Calculated properties

r2SCAN run on SrAg2Te2 (space group P-3m1) finished: computed lowest direct bandgap = 1.389 eV